Simulation summary

r2SCAN ΔSCF on r2SCAN+rVV10 geometries run on bare Ru(0001), C atom (in C5H4; bonded to H and 2 C, and to Ru of the surface; C-C 1.41 to 1.47 Å, C-surface Ru 2.46 Å; one of 2 alike) of the adsorbed product of the step C5H5* → C5H4* + H* (earlier: Cp is adsorbed alone), coverage 0.99 per nm² (remark: not checked against measurements; the product may have lower forms) finished: core-level C 1s binding-energy shift (relative to C bonded to H and 2 C in gaseous CpH, C-C 1.35 to 1.46 Å, after adding the adsorbate-free surface's work function) = -1.21 eV, initial-state part of the C 1s shift (relative to C bonded to H and 2 C in gaseous CpH, C-C 1.35 to 1.46 Å, after adding the adsorbate-free surface's work function) = 1.97 eV, final-state (screening) part of the C 1s shift (relative to C bonded to H and 2 C in gaseous CpH, C-C 1.35 to 1.46 Å, after adding the adsorbate-free surface's work function) = -3.18 eV